Q: What does HSE06 (relaxed in HSE06) give for oxygen vacancy (V_O) in low-density amorphous InGaZnO$_4$ (ρ = 5.24 g/cm³) (168-atom sample no. 8, Fermi level at the conduction band minimum, against ½O2) (remark: a learned potential made the glass; not checked against measurements)?
A: The combined formation (lowest) and long-range migration energy, E$_f$ + E$_b$, in the +2 charge state is 4.32 eV.